Calculated properties

According to HSE06, the Mg-vacancy pair (Mg(Hf)–V(O)) in monoclinic hafnium(IV) oxide [No. 14] (O site with Hf coordination number 3 and average bond distance 2.08 Å, supercell moment 1 μB for charge +1, 0 μB for charge 0) (remark: one charge is never the lowest (negative U); from an extrapolated curve; such values missed their lab check) has a relaxation energy (charge +1, from the geometry of charge 0) of 1.17 eV and a Huang Rhys factor (charge +1, from the geometry of charge 0) of 35. At the r²SCAN level, substitutional As on the O site in monoclinic zirconium(IV) oxide (O site with Zr coordination number 3 and average bond distance 2.09 Å, supercell moment 0 μB for charge +7, 1 μB for charge +6) (remark: it has rearranged away from the named sites; one charge is never the lowest (negative U); an unsure charge correction; such values missed their lab check) shows a relaxation energy (charge +7, from the geometry of charge +6) of 1.91 eV, a Huang Rhys factor (charge +7, from the geometry of charge +6) of 55, an effective phonon energy (charge +7, along the +7/+6 configuration coordinate) of 32 meV, a relaxation energy (charge +6, from the geometry of charge +7) of 1.98 eV, a Huang Rhys factor (charge +6, from the geometry of charge +7) of 65 and an effective phonon energy (charge +6, along the +7/+6 configuration coordinate) of 28 meV.